First-principles data

[PBE0-D3(BJ)/SMD//B3LYP-D4 with no outer waters] aqueous conversion of [MoO(O2)3]²⁻ (roughly pentagonal bipyramidal, singlet, ligand bound by 6 O) to [MoO(HO2)(O2)2(OH)]²⁻ (pentagonal bipyramidal, singlet, ligand bound by 5 O, protonated at O), balanced by liquid water; ligand, in any protonation state: peroxide (remark: not checked against measurements): standard Gibbs energy change at 25 °C = 27.3 kJ mol⁻¹
[ωB97M-V/SMD//B3LYP-D4 with no outer waters] aqueous conversion of [Co(NO3)2(H2O)3] (distorted pentagonal bipyramidal, quartet, ligand bound by 4 O) to [Co(NO3)2(H2O)4] (octahedral, quartet, ligand bound by 2 O), balanced by liquid water; ligand, in any protonation state: nitrate (remark: not checked against measurements): standard Gibbs energy change at 25 °C = 5.7 kJ mol⁻¹
[LC-ωPBE-D3(BJ)/SMD//B3LYP-D4 with no outer waters] aqueous conversion of [CrF3(OH)2(H2O)]²⁻ (octahedral, quartet) to [CrF3(OH)2]²⁻ (square pyramidal, quartet), water gained or lost referenced to the liquid (remark: not checked against measurements): standard Gibbs energy change at 25 °C = 13.8 kJ mol⁻¹
[PBE0-D3(BJ)/SMD//B3LYP-D4 with no outer waters] aqueous conversion of [In(NH2OH)3(H2O)3]³⁺ (octahedral, singlet, ligand bound by 3 O on N, protonated at amine N ×3) to [In(NH2OH)3(H2O)4]³⁺ (pentagonal bipyramidal, singlet, ligand bound by 3 O on N, protonated at amine N ×3), balanced by liquid water; ligand, in any protonation state: hydroxylamine (remark: not checked against measurements): standard Gibbs energy change at 25 °C = 20.0 kJ mol⁻¹
[LC-ωPBE-D3(BJ)/SMD//B3LYP-D4 with no outer waters] the aqueous conversion of [NbO(C6H4O2)(OH)2(H2O)]⁻ (distorted octahedral, singlet, ligand bound by 2 phenolic O) to [NbO(C6H4O2)(OH)2]⁻ (square pyramidal, singlet, ligand bound by 2 phenolic O), balanced by liquid water; ligand, in any protonation state: catecholate (remark: not checked against measurements): standard Gibbs energy change at 25 °C = -2.7 kJ mol⁻¹
[ωB97M-V/SMD//B3LYP-D4 with 12 explicit outer waters and a learned potential's vibrations] the aqueous conversion of [Pt(C2H7NO)(H2O)2]²⁺ (square planar, singlet, ligand bound by 1 alcohol OH and 1 amine N, protonated at coordinated alcohol O) to [Pt(C2H7NO)(H2O)3]²⁺ (square planar, singlet, ligand bound by 1 amine N, protonated at alcohol O), balanced by liquid water; ligand, in any protonation state: ethanolamine (remark: not checked against measurements; unsure by about 10 kJ/mol): standard Gibbs energy change at 25 °C = 15.0 kJ mol⁻¹
[LC-ωPBE-D3(BJ)/SMD//B3LYP-D4 with no outer waters] aqueous conversion of [Zn(NH3)(H2O)5]²⁺ (octahedral, singlet) to [Zn(NH3)(H2O)3]²⁺ (tetrahedral, singlet), water gained or lost referenced to the liquid (remark: not checked against measurements): standard Gibbs energy change at 25 °C = 8.1 kJ mol⁻¹
[ωB97M-V/SMD//B3LYP-D4 with no outer waters] aqueous conversion of [Co(C2H3N3)(H2O)5]²⁺ (octahedral, quartet, ligand bound by 1 ring N, protonated at ring N) to [Co(C2H3N3)(H2O)4]²⁺ (trigonal bipyramidal, quartet, ligand bound by 1 ring N, protonated at ring N), balanced by liquid water; ligand, in any protonation state: 1,2,4-triazole (remark: not checked against measurements): standard Gibbs energy change at 25 °C = 26.8 kJ mol⁻¹
[PBE0-D3(BJ)/SMD//B3LYP-D4 with no outer waters] aqueous conversion of [Ce(HO2)2(OH)(H2O)4] (roughly square antiprismatic, doublet, ligand bound by 2 O and 1 OH, protonated at O and coordinated O) to [Ce(HO2)2(OH)(H2O)2] (pentagonal bipyramidal, doublet, ligand bound by 2 O and 2 OH, protonated at coordinated O ×2), balanced by liquid water; ligand, in any protonation state: peroxide (remark: not checked against measurements): standard Gibbs energy change at 25 °C = -29.0 kJ mol⁻¹
[ωB97M-V/SMD//B3LYP-D4 with no outer waters] the aqueous conversion of [Zn(C4H4O6)(H2O)5] (octahedral, singlet, ligand bound by 1 carboxyl O, protonated at alcohol O ×2) to [Zn(C4H4O6)(H2O)4] (octahedral, singlet, ligand bound by 2 carboxyl O, protonated at alcohol O ×2), balanced by liquid water; ligand, in any protonation state: L-tartrate (remark: not checked against measurements): standard Gibbs energy change at 25 °C = 1.0 kJ mol⁻¹
[PBE0-D3(BJ)/SMD//B3LYP-D4 with no outer waters] aqueous conversion of [CeF(H2O)7]³⁺ (square antiprismatic, singlet) to [CeF(H2O)8]³⁺ (tricapped trigonal prismatic, singlet), water gained or lost referenced to the liquid (remark: not checked against measurements): standard Gibbs energy change at 25 °C = 8.7 kJ mol⁻¹
[ωB97M-V/SMD//B3LYP-D4 with no outer waters] the aqueous conversion of [Fe(NH2OH)2(H2O)4]³⁺ (octahedral, sextet, ligand bound by 2 O on N, protonated at amine N ×2) to [Fe(NH2OH)2(H2O)5]³⁺ (capped octahedral, sextet, ligand bound by 2 O on N, protonated at amine N ×2), balanced by liquid water; ligand, in any protonation state: hydroxylamine (remark: not checked against measurements): standard Gibbs energy change at 25 °C = 36.0 kJ mol⁻¹
[ωB97M-V/SMD//B3LYP-D4 with no outer waters] aqueous conversion of [WO3F(OH)]²⁻ (distorted trigonal bipyramidal, singlet) to [WO3F(OH)(H2O)]²⁻ (octahedral, singlet), water gained or lost referenced to the liquid (remark: not checked against measurements): standard Gibbs energy change at 25 °C = 20.1 kJ mol⁻¹
[LC-ωPBE-D3(BJ)/SMD//B3LYP-D4 with no outer waters] the aqueous conversion of [Al(C6H13NO4)(OH)(H2O)4]²⁺ (octahedral, singlet, ligand bound by 1 carboxyl O, protonated at alcohol O ×2 and amine N) to [Al(C6H12NO4)(H2O)3]²⁺ (octahedral, singlet, ligand bound by 1 alcohol OH, 1 amine N and 1 carboxyl O, protonated at alcohol O and coordinated alcohol O), balanced by liquid water; ligand, in any protonation state: bicinate (remark: not checked against measurements): standard Gibbs energy change at 25 °C = -10.6 kJ mol⁻¹
[PBE0-D3(BJ)/SMD//B3LYP-D4 with no outer waters] the aqueous conversion of [CoCl4(OH)]²⁻ (trigonal bipyramidal, quintet) to [CoCl4(OH)(H2O)]²⁻ (octahedral, singlet), balanced by liquid water (remark: not checked against measurements): standard Gibbs energy change at 25 °C = 78.2 kJ mol⁻¹
[PBE0-D3(BJ)/SMD//B3LYP-D4 with no outer waters] aqueous conversion of [YCl2(H2O)6]⁺ (dodecahedral, singlet) to [YCl2(H2O)5]⁺ (capped trigonal prismatic, singlet), water gained or lost referenced to the liquid (remark: not checked against measurements): standard Gibbs energy change at 25 °C = 1.4 kJ mol⁻¹
[ωB97M-V/SMD//B3LYP-D4 with 12 explicit outer waters and a learned potential's vibrations] aqueous conversion of [TiO(H3SiO4)(OH)2]⁻ (tetrahedral, singlet, ligand bound by 1 O, protonated at O ×3) to [Ti(H3SiO4)(OH)4(H2O)]⁻ (octahedral, singlet, ligand bound by 1 O, protonated at O ×3), balanced by liquid water; ligand, in any protonation state: silicate (remark: not checked against measurements; unsure by about 10 kJ/mol): standard Gibbs energy change at 25 °C = 19.0 kJ mol⁻¹
[ωB97M-V/SMD//B3LYP-D4 with no outer waters] aqueous conversion of [Zr(O2)(H2O)6]²⁺ (distorted dodecahedral, singlet, ligand bound by 2 O) to [Zr(HO2)(OH)(H2O)5]²⁺ (dodecahedral, singlet, ligand bound by 1 O and 1 OH, protonated at coordinated O), balanced by liquid water; ligand, in any protonation state: peroxide (remark: not checked against measurements): standard Gibbs energy change at 25 °C = 7.2 kJ mol⁻¹
[LC-ωPBE-D3(BJ)/SMD//B3LYP-D4 with no outer waters] aqueous conversion of [Ta(NO3)(OH)4(H2O)] (distorted octahedral, singlet, ligand bound by 1 O) to [Ta(NO3)(OH)4(H2O)] (pentagonal bipyramidal, singlet, ligand bound by 2 O), ligand, in any protonation state: nitrate (remark: not checked against measurements): standard Gibbs energy change at 25 °C = 0.6 kJ mol⁻¹
[PBE0-D3(BJ)/SMD//B3LYP-D4 with no outer waters] the aqueous conversion of [SrCl(OH)(H2O)5] (distorted pentagonal bipyramidal, singlet) to [SrCl(OH)(H2O)3] (trigonal bipyramidal, singlet), balanced by liquid water (remark: not checked against measurements): standard Gibbs energy change at 25 °C = 16.5 kJ mol⁻¹
[LC-ωPBE-D3(BJ)/SMD//B3LYP-D4 with no outer waters] aqueous conversion of [Zn(C2H3O2)(H2O)5]⁺ (octahedral, singlet, ligand bound by 1 carboxyl O) to [Zn(C2H3O2)(H2O)4]⁺ (octahedral, singlet, ligand bound by 2 carboxyl O), balanced by liquid water; ligand, in any protonation state: acetate (remark: not checked against measurements): standard Gibbs energy change at 25 °C = -0.1 kJ mol⁻¹
[r2SCAN-D4/SMD//B3LYP-D4 with no outer waters] aqueous conversion of [Ta(C4H3O6)(OH)3]⁻ (distorted octahedral, singlet, ligand bound by 1 alcohol O and 2 carboxyl O, protonated at alcohol O) to [Ta(C4H4O6)(OH)4]⁻ (octahedral, singlet, ligand bound by 1 alcohol O and 1 carboxyl O, protonated at alcohol O and carboxyl O), balanced by liquid water; ligand, in any protonation state: L-tartrate (remark: not checked against measurements): standard Gibbs energy change at 25 °C = 16.7 kJ mol⁻¹
[LC-ωPBE-D3(BJ)/SMD//B3LYP-D4 with no outer waters] aqueous conversion of [Cu(C2H4NO2)(H2O)] (distorted T-shaped, singlet, ligand bound by 1 amine N and 1 carboxyl O) to [Cu(C2H4NO2)(H2O)3] (seesaw, singlet, ligand bound by 1 amine N), balanced by liquid water; ligand, in any protonation state: glycinate (remark: not checked against measurements): standard Gibbs energy change at 25 °C = 32.2 kJ mol⁻¹
[r2SCAN-D4/SMD//B3LYP-D4 with no outer waters] aqueous conversion of [SiO(C6H4O2)(OH)2]²⁻ (tetrahedral, singlet, ligand bound by 1 phenolic O) to [Si(C6H4O2)(OH)4]²⁻ (trigonal bipyramidal, singlet, ligand bound by 1 phenolic O), balanced by liquid water; ligand, in any protonation state: catecholate (remark: not checked against measurements): standard Gibbs energy change at 25 °C = 8.2 kJ mol⁻¹